DFT results

mBJ predicts that As substituting for Mo in scheelite-type SrMoO4 (space group I41/a) (1 in 4) has a total magnetic moment per cell of 1 μ_B and a maximum spin magnetic moment on a single atom of 0.252 μ_B.

GGA-PBEsol predicts that Al4SbP3 (space group P-43m) has a volume per atom of 22.4 Å³ per atom.

MEAM (force field) gives a (100)-oriented surface of Pt5Cu intermetallic (space group C2/m, No. 12) (t_film = 5.8 Å) a surface energy per unit area of 2.17 J/m².

HSEsol gives a (11-20)-cut slab of Cs2KI3 (cesium potassium iodide) (≈10-Å-thick layer, film plane {110} in the underlying cubic frame, outermost Cs exchanged for Na) an E_vac − E_CBM of 2.20 eV.

HSE predicts that neutral v_Ag in Mg2LaAg intermetallic (space group F-43m, No. 216) (64-site supercell) has a near-Fermi-level density of states (DOS, window half-width ≈ 0.4 eV) of 0.538 states/eV per atom.

vdW-DF3-opt2 predicts that CaCuSn intermetallic (space group P-62m, No. 189) (remark: doubtful: it includes the strain energy of another functional's geometry) has a formation energy per atom of -0.43 eV per atom.

HSE predicts that LaBrI2 (space group P21/m, No. 11) has a formation energy per atom of -1.99 eV per atom.

rev-vdW-DF2 predicts that a sheet of Tl4ZrSe4 (space group C2/m) (1 layer) has an E_vac − E_CBM of 3.51 eV.